Calculated properties

## cubic CdF$_{2}$
GLLB-SC results
hole mass (harmonic mean over directions): 0.994 m_e

## BeCdSSe in P3m1, -0.75% biaxial strain in the (0001) plane
PBEsol results
hole mass (harmonic mean over directions): 0.340 m_e
shear modulus (Hill average): 26.21 GPa
Young's modulus (Hill average): 69.31 GPa
elastic constant C11: 87.79 GPa
elastic constant C12: 44.87 GPa

## InBN$_{2}$ in P$\bar{4}$m2, #115
LDA results
hole mass (harmonic mean over directions): 0.330 m_e

## zinc blende AlSb
PBE results
hole mass (harmonic mean over directions): 0.165 m_e
measured: hole mass 0.4 m_e

## CdZnS2 in P-4m2, at 1 GPa
PBEsol results
hole mass (harmonic mean over directions): 0.319 m_e

## rorisite (CaFCl), under biaxial strain of +3% in the (001) plane
optB88-vdW results
remark: doubtful
hole mass (harmonic mean over directions): 1.696 m_e

## zinc-blende AlAs in F-43m, -1.6% biaxial strain in the (110) plane
PBE+D4 results
hole mass (harmonic mean over directions): 0.249 m_e
energy relative to the unstrained cell: 5.641 meV/atom
mean in-plane stress, positive in tension: -2.462 GPa

## wurtzite ZnO in P6$_{3}$mc, #186
PBEsol results
hole mass (harmonic mean over directions): 0.391 m_e
shear modulus (Hill average): 40.71 GPa
Young's modulus (Hill average): 111.7 GPa
elastic constant C11: 204.7 GPa
elastic constant C12: 124.4 GPa
measured: hole mass 0.59 m_e (wurtzite), shear modulus 46.3 GPa (zincite, 298 K, isotropic average, constant electric field), Young's modulus 125 GPa (ceramic, approximate, extrapolated to zero porosity, ultrasonic velocity), C11 207 GPa (300 K), C12 117.7 GPa (hexagonal)